DFT results

Calculations on CGe2Si4Sn [No. 6] with PET-MAD-S 1.6 (machine-learned potential) (remark: doubtful: the cell and its end members may not have kept one structure) yield a mixing enthalpy with respect to Pm Si4Ge3Sn and Pm Si4C3Sn of 38.89 meV atom⁻¹. With PBEsol, we obtain for C2GeSi4Sn [No. 6] (remark: doubtful: the cell and its end members may not have kept one structure) a mixing enthalpy with respect to Pm Si4Ge3Sn and Pm Si4C3Sn of -29.60 meV atom⁻¹.